DFT results

## (101) surface of α-cristobalite SiO2 with a single-silanol density of 4.9 nm⁻², C atom (in C8H19HfN2; bonded to 2 H, N and C; one of 3 alike) of the adsorbed product of the step O-Hf(NEt2)3* → O-Hf(NEt2)(NEtCHMe)* + HNEt2 (earlier: Hf(NEt2)4 binds at O-H and loses NEt2 as HNEt2), at a coverage of 0.61/nm²
r2SCAN ΔSCF on r2SCAN+rVV10 geometries results
remark: not checked against measurements; the product may have lower forms
core-level C 1s binding-energy shift (relative to C bonded to 2 H, N and C in gaseous Hf(NEt2)4, a mean over 8 such atoms): -0.06 eV
initial-state part of the C 1s shift (relative to C bonded to 2 H, N and C in gaseous Hf(NEt2)4, a mean over 8 such atoms): 0.30 eV
final-state (screening) part of the C 1s shift (relative to C bonded to 2 H, N and C in gaseous Hf(NEt2)4, a mean over 8 such atoms): -0.36 eV